DFT results

Within HSE06, trigonal HfTi2C3 (P-3m1, No. 164) is found to have a calculated band gap Eg of 0.00 eV.
orthorhombic Ga2TaBiO8 (Cmmm, No. 65) (in the unit cell of Ga2TaSbO8) was studied in r2SCAN, where its calculated band gap Eg equals 1.10 eV.
orthorhombic Ca2RhCuGa (Imm2, No. 44) (1 GPa) was studied in HSE06, where its calculated band gap Eg equals 0.00 eV.
Within HISS+SOC, tetragonal Li3NbO4 (I4/mmm, No. 139) (1.5 GPa) is found to have a calculated band gap Eg of 3.32 eV.